{"formula": "hexagonal Mg3RuRh2Sn3", "sg": "No. 189", "xc": "r2SCAN", "unit-cell edge length a [angstrom]": 7.540, "c lattice constant [angstrom]": 3.272}
{"formula": "monoclinic HfTaSe2Te2", "sg": "No. 10", "xc": "r²SCAN+D3(BJ)", "unit-cell edge length a [angstrom]": 6.431, "unit-cell parameter b [angstrom]": 3.699, "c lattice constant [angstrom]": 6.620}
{"formula": "Ti2Ru", "sg": "P4/mmm", "xc": "r2SCAN", "unit-cell edge length a [angstrom]": 3.068, "c lattice constant [angstrom]": 9.771}
{"formula": "HfZn8", "sg": "I4/mmm", "xc": "r2SCAN", "unit-cell edge length a [angstrom]": 8.290, "c lattice constant [angstrom]": 3.918, "ρ_calc [g/cm3]": 8.653, "average distance from each atom to its closest neighbor [angstrom]": 2.646, "closest atom–atom distance [angstrom]": 2.601}
{"formula": "hexagonal SrRh6GeAs3", "sg": "No. 187", "xc": "r2SCAN", "unit-cell edge length a [angstrom]": 7.227, "c lattice constant [angstrom]": 3.837}
{"formula": "tetragonal HfMnPd6", "sg": "No. 123", "xc": "r2SCAN", "unit-cell edge length a [angstrom]": 3.951, "c lattice constant [angstrom]": 7.878}
{"formula": "Mg2Cu3Ga", "sg": "P63/mmc", "case": "Sn substituting for Ga, 16.7% Sn", "xc": "r2SCAN", "unit-cell edge length a [angstrom]": 5.053, "c lattice constant [angstrom]": 8.010, "average distance from the impurity site to the 6 nearest atoms [angstrom]": 2.595, "relative change in volume per atom [%]": 1.733}
{"formula": "trigonal NaCu4S4", "sg": "No. 164", "case": "I-on-S substitution (IS) (next to 4 Cu), 6.25% I-doped", "xc": "PBEsol", "unit-cell edge length a [angstrom]": 3.813, "c lattice constant [angstrom]": 12.10, "average distance from the impurity site to the 4 nearest atoms [angstrom]": 2.692, "relative change in volume per atom [%]": 2.782}
{"formula": "spinel CdIn2O4", "case": "Bi-on-In substitution (BiIn), 1 out of 8", "xc": "r2SCAN", "unit-cell edge length a [angstrom]": 9.279, "average distance from the impurity site to the 6 nearest atoms [angstrom]": 2.336, "relative change in volume per atom [%]": 2.549}
{"formula": "triclinic SnTiO3", "sg": "No. 2", "case": "Ga-on-Sn substitution (GaSn), 1 out of 6", "xc": "HSE06", "unit-cell edge length a [angstrom]": 3.638, "unit-cell parameter b [angstrom]": 6.429, "c lattice constant [angstrom]": 6.861, "average distance from the impurity site to the 3 nearest atoms [angstrom]": 1.930, "relative change in volume per atom [%]": -0.499}
{"formula": "PuSe", "sg": "Fm-3m", "case": "W substituting for Pu, 1 in 16", "xc": "PBEsol", "unit-cell edge length a [angstrom]": 5.721, "average distance from the impurity site to the 6 nearest atoms [angstrom]": 2.723, "relative change in volume per atom [%]": -2.485}
{"formula": "rhombohedral Ga2Al3N5", "sg": "No. 160", "case": "Zn-on-Al substitution (ZnAl) (site 1 of 3), 1 out of 21", "xc": "r2SCAN", "unit-cell edge length a [angstrom]": 3.131, "c lattice constant [angstrom]": 38.35, "average distance from the impurity site to the 4 nearest atoms [angstrom]": 2.008, "relative change in volume per atom [%]": 0.459}
{"formula": "monoclinic Ge7SSe2Te4", "sg": "No. 8", "xc": "r2SCAN", "unit-cell edge length a [angstrom]": 7.713, "unit-cell parameter b [angstrom]": 4.070, "c lattice constant [angstrom]": 23.42}
{"formula": "monoclinic AgNCO", "sg": "No. 11", "case": "Se-on-C substitution (SeC), 1 out of 8", "xc": "r²SCAN+rVV10", "unit-cell edge length a [angstrom]": 3.411, "unit-cell parameter b [angstrom]": 6.039, "c lattice constant [angstrom]": 5.571, "average distance from the impurity site to the 2 nearest atoms [angstrom]": 1.682, "relative change in volume per atom [%]": 2.044}
{"formula": "tetragonal RhNi4Cu4", "sg": "No. 139", "xc": "PBEsol", "unit-cell edge length a [angstrom]": 7.551, "c lattice constant [angstrom]": 3.519, "ρ_calc [g/cm3]": 9.797, "average distance from each atom to its closest neighbor [angstrom]": 2.491, "closest atom–atom distance [angstrom]": 2.484}
{"formula": "rhombohedral Sc7CoCl12", "sg": "No. 148", "xc": "HSE06", "unit-cell edge length a [angstrom]": 13.30, "c lattice constant [angstrom]": 9.295}